Computed values

Within DFT (PBEsol), CsRbSb2O5 [P1] (on the lattice of CsRbBi2O5) is found to have a m_e* of 1.57 m0.

Within EV93, monoclinic La4SiGeBr4 [P2/m, monoclinic] (+3.6% shear strain between [100] and [010]) (remark: doubtful) is found to have a m_e* of 0.44 m0.

Within GLLB-SC, rhombohedral Cs3Rb2CuBiSb [R3m, rhombohedral] (at 6 GPa) is found to have a m_e* of 0.49 m0.

Within HSE12, rock salt calcium oxide [Fm-3m, cubic] (-3.6% biaxial strain in the (110) plane) is found to have a m_e* of 0.52 m0. As measured, unstrained CaO (phase not stated) has an electron mass of 0.5 m_e (700 K, Hall mobility).

trigonal Hg3Mg5S7Se [P3m1, trigonal] (+1% biaxial strain in the (0001) plane) was studied in DFT (r2SCAN), where its m_e* equals 0.19 m0.

Within DFT (PBEsol), rhombohedral Rb3TaSeTe3 [R3m, rhombohedral] is found to have a m_e* of 0.96 m0.

tetragonal Pb2ZrTiN4 [P4mm, tetragonal] (on the lattice of Ba2ZrTiN4) was studied in hybrid DFT (HSE06), where its m_e* equals 0.28 m0.

3R-tungsten disulfide [R3m, rhombohedral] (+4.5% shear strain between [1-100] and [11-20]) was studied in rev-vdW-DF2 (remark: doubtful), where its m_e* equals 0.57 m0.

Within r2SCAN+D3(BJ), C7H6N4Se3 [P-1] is found to have a m_e* of 1.59 m0.

Within DFT (r2SCAN), orthorhombic lead carbonate [Pmmn, orthorhombic] is found to have a m_e* of 1.84 m0.

Within DFT (r2SCAN), orthorhombic PbZn3S2Se2 [Pmm2, orthorhombic] is found to have a m_e* of 0.43 m0.

monoclinic C5FeO5 [C2/c, monoclinic] (at 1 GPa) was studied in r2SCAN+D3(BJ), where its m_e* equals 3.62 m0.

monoclinic Zn2SSe [Cm, monoclinic] (-1% uniaxial strain along [100]) was studied in DFT (r2SCAN), where its m_e* equals 0.16 m0.

TiZrO4 [C2/m] (-1.5% uniaxial strain along [001]) was studied in DFT (PBEsol) (remark: doubtful), where its m_e* equals 3.65 m0.

Within DFT (PBEsol), Mo2OsTe4 [P-1] (remark: doubtful: the gap is so narrow that the bands may be inverted) is found to have a m_e* of 0.64 m0.

Within DFT (r2SCAN), rhombohedral ZnIn4P4Se [R3m, rhombohedral] (on the lattice of ZnIn4P4S) is found to have a m_e* of 0.09 m0.